PBEsol gives Pb₃O₄ (P4₂/mbc) a cell length a of 8.837 angstrom and a length of lattice vector c of 6.669 angstrom. When Pb3O4 (P42/mbc) is measured, a = 8.815, c = 6.565 Å (minium).

PBEsol predicts that the (11-20) surface of 4H-Ag (P63/mmc) (4.3 Å film) (remark: doubtful) has a N(E) within ~0.2 eV of E_F of 0.475 states/eV per atom.

r2SCAN predicts that a (100) slab of Ba₂In₃Bi₂ (slab thickness of about 12 Å, indexed in the ordered cell, Bi atoms nearest the surface replaced with Sb) has a N(E) within ~0.2 eV of E_F of 0.436 states/eV per atom.

r2SCAN+rVV10 predicts that Mg_Nb in NbO (Pm-3m) (1 out of 12) has a ΔE_sub of 0.29 eV.